Computed values

According to RPBE ΔSCF on r2SCAN+rVV10 geometries, an O atom (in C2H5O; bonded to C, and to Al and Ru of the surface) of reacted Si(OEt)4 (split into C6H15O3Si (on Al and Ru) and C2H5O (on Al and Ru)) on clean (110)-oriented RuAl surface (coverage 1.00 × 10¹⁴ cm⁻²) (remark: not checked against measurements; other products may be lower) has a core-level O 1s binding-energy shift (relative to O bonded to C and Si in gaseous Si(OEt)4, after adding the adsorbate-free surface's work function) of -1.70 eV.
According to r²SCAN, S in place of Si at the Σ3 (112)[1-10] symmetric tilt boundary of CaF2-structure CoSi<sub>2</sub> (on the most open Si site of the GB, 1 solute/1.04 nm²) (remark: not checked against measurements) has a solute binding energy relative to a substitutional site in bulk CoSi<sub>2</sub>, negative if bound of -0.19 eV.
At the B2GP-PLYP-D3(BJ)//ωB97X-D3(BJ) level, the removal of one iodine atom from an isolated InH<sub>2</sub>I molecule to leave InH<sub>2</sub> (remark: not checked against measurements) shows a BDE at 0 K of 3.11 eV.
According to rev-vdW-DF2, an ordered monolayer of the silanetriol C10H7F17O3Si (O-H* + R-Si(OH)3 → O-Si(OH)2R* + H2O, R = 1H,1H,2H,2H-perfluorodecyl) on α-quartz SiO<sub>2</sub>(0001) surface with a geminal silanol density of 9.7 nm⁻² (remark: not checked against measurements; the silanes aren't cross-linked; a small difference, which magnifies errors) has a grafting energy per additional molecule between grafting densities of 2.44 and 3.25 nm⁻² (negative = favourable) of -0.2 eV.
According to PBE0-D3(BJ)//ωB97X-D3(BJ), gaseous Ph (name: phenyl radical) (remark: not checked against measurements) has an ionisation energy (vertical) of 9.16 eV, an E(neutral) − E(anion) with both at the neutral equilibrium geometry of 0.49 eV and a vertical electron detachment energy of the anion of 1.29 eV.
At the r2SCAN+rVV10//rev-vdW-DF2 level, the reaction Al(CH3)2Cl* + RhCl(PF3)2* → Al(CH3)2Cl2* + Rh(PF3)2* on Al/Rh-terminated RhAl(110) (remark: this method puts whole depositions too far uphill) shows a Δ<sub>r</sub>E for separately adsorbed species of -0.39 eV.
According to r2SCAN+rVV10, a pseudomorphic Ag film on Pd(111) (remark: this method missed its lab check on wetting; the slab's magnetism may be an artefact) has an energy cost per film atom of growing monolayer 1 from strain-free bulk metal (negative when wetting is favoured) of -0.28 eV, a change in surface energy on adding the first monolayer, relative to the bulk metal of -0.70 J m-2, a monolayer binding energy per adatom, relative to atoms in vacuum, for the first ML (> 0 if bound) of 3.46 eV and an overlayer-to-subsurface energy difference per atom, E<sub>sub</sub> − E<sub>surf</sub>, for the first ML capped by one substrate layer of 0.12 eV.
According to HSE, O_i in a-In-Ga-Zn-O (In:Ga:Zn = 1:4:1) (site giving a peroxo group in the 0 state, bound through one O to two In at 2.19 and 2.19 Å and through the other to Ga at 1.87 Å and In at 2.27 Å, E<sub>F</sub> at the CB edge, μ_O taken from ½O<sub>2</sub>) (remark: a learned potential made the glass; not checked against measurements, and a related check on crystals missed; one site in one model; includes a lasting rearrangement of the glass) has an energy required to form the defect in charge state -2 of -2.36 eV.
At the r²SCAN level, the 180° domain wall on (010) in polar orthorhombic (Pca21) HfO<sub>2</sub> (tetragonal motif preserved, 0.5 u.c. polar-layer shift, strains ε<sub>aa</sub> = 0% and ε<sub>bb</sub> = +3% transverse to the polarization) (remark: not checked against measurements) shows a domain wall energy density of 318.3 mJ/m², a DW motion barrier for a uniform one-step displacement of the whole wall, O confined to its cation tetrahedron of 24.5 mJ/m² and a change in polarization across the wall, with oxygen staying in its cation tetrahedron of 95.7 μC/cm².
According to GGA-PBEsol, polar orthorhombic (Pca21) HfO2 with Gd on 12.5% of the cation sites and compensating vacancies on 3.12% of the O sites ((111) film at -2% biaxial strain, one quasi-random Hf28Gd4O62 cell) (remark: not checked against measurements; 4f levels left out) has a calculated E<sub>gap</sub> (counting any defect levels) of 3.84 eV.
According to rev-vdW-DF2, Ir(acac)(CO)2 adsorbed on Ir(111) precovered with 5.0 O per nm² (1.61 nm² cell, acac: acetylacetonate) has a shortest bond from adsorbate Ir to surface Ir of 2.58 Å, a nearest surface Ir distance from adsorbate C of 1.97 Å, a longest C–C bond in the adsorbed species of 1.50 Å, an adsorbate Ir–O bond length of 2.03 Å, a longest intra-adsorbate C-O bond length of 1.30 Å and a longest intra-adsorbate Ir-C bond length of 2.06 Å.
According to scalar-relativistic r2SCAN, an isolated neutral S–Sn atom pair (lowest-lying state found, classical elastic scattering, repulsive part of the interaction, vs. relative kinetic energy) (remark: not checked against measurements) has a diffusion cross section at 100 eV of 4.14 Å², a diffusion cross section at 300 eV of 2.48 Å², a diffusion cross section at 1000 eV of 1.31 Å² and a diffusion cross section at 3000 eV of 0.631 Å².